- 4H-SiC (P63mc) with Tl on 1.56% of the C sites (7.6×10²⁰ cm⁻³), periodic array of neutral dopants, site beside 4 Si (hexagonal), at the undoped r2SCAN lattice, site symmetry 3m, no spin-orbit coupling: HSE06 on r²SCAN geometries (remark: not checked against measurements; another form is close in energy, and other methods may prefer it) calculated average energy of the lowest minority-spin dopant band in the gap above the VB edge 1.42 eV, calculated bottom of the lowest minority-spin dopant-induced band in the gap, with respect to the VBM 1.37 eV, calculated upper edge of the lowest minority-spin in-gap impurity band above the VBM 1.43 eV, filling of the lowest minority-spin impurity-derived band between the VBM and CBM 100 %, fraction on Tl of the lowest minority-spin impurity band in the gap 31 %, projected weight on the thallium dopant's neighbours of the lowest minority-spin impurity band in the band gap 26 %
- 4H-SiC (P63mc) doped with zinc to 3.0×10²¹ cm⁻³ (6.25% of the silicon sites), ordered array of neutral impurities on hexagonal (h) sites, 4 nearest-neighbor C, pure host's r2SCAN lattice, local symmetry 3m, spin-orbit coupling neglected: HSE06 on r²SCAN geometries (remark: not checked against measurements; another form is close in energy, and other methods may prefer it; its carriers are neither clearly free nor bound; the valence band edge is ill-defined) calculated average energy of the lowest minority-spin dopant band in the gap above the VB edge 0.15 eV, calculated bottom of the lowest minority-spin dopant-induced band in the gap, with respect to the VBM -0.15 eV, calculated upper edge of the lowest minority-spin in-gap impurity band above the VBM 1.13 eV, filling of the lowest minority-spin impurity-derived band between the VBM and CBM 82 %, fraction on Zn of the lowest minority-spin impurity band in the gap 17 %, projected weight on the zinc dopant's neighbours of the lowest minority-spin impurity band in the band gap 45 %
- InGaZnO4 (R3m) with Se on 11.1% of the Ga sites (1.4×10²¹ cm⁻³), crystal with Ga and Zn in separate layers, periodic array of neutral dopants, at the undoped r2SCAN lattice, site symmetry m, no spin-orbit coupling: r2SCAN (remark: not checked against measurements; another form is close in energy, and other methods may prefer it) calculated average energy of the lowest minority-spin dopant band in the gap above the VB edge 0.15 eV, calculated bottom of the lowest minority-spin dopant-induced band in the gap, with respect to the VBM 0.02 eV, calculated upper edge of the lowest minority-spin in-gap impurity band above the VBM 0.19 eV, filling of the lowest minority-spin impurity-derived band between the VBM and CBM 100 %, fraction on Se of the lowest minority-spin impurity band in the gap 14 %, projected weight on the selenium dopant's neighbours of the lowest minority-spin impurity band in the band gap 52 %
- cubic BN (F-43m) with Ge on 3.12% of the N sites (2.7×10²¹ cm⁻³), periodic array of neutral dopants, at the undoped r2SCAN lattice, site symmetry 3m, no spin-orbit coupling: TASK on r²SCAN geometries (remark: not checked against measurements; another form is close in energy, and other methods may prefer it) calculated average energy of the lowest minority-spin dopant band in the gap above the VB edge 2.15 eV, calculated bottom of the lowest minority-spin dopant-induced band in the gap, with respect to the VBM 1.89 eV, calculated upper edge of the lowest minority-spin in-gap impurity band above the VBM 2.44 eV, filling of the lowest minority-spin impurity-derived band between the VBM and CBM 100 %, fraction on Ge of the lowest minority-spin impurity band in the gap 35 %, projected weight on the germanium dopant's neighbours of the lowest minority-spin impurity band in the band gap 27 %